Computed values

| formula | space group | system | theory | CBM effective mass [m_e] |
|---|---|---|---|---|
| HgZnS2 | P63mc | - | r2SCAN | 0.10 |
| MgCd2ZnS4 | Pm | -1.2% biaxial strain in the (001) plane | PBEsol | 0.17 |